BaTa2S4 in P2_12_12_1 by r2SCAN+rVV10 → net moment 0.00 μB per atom
AgRhS2 in P-3m1 by r2SCAN → net moment 0.00 μB per atom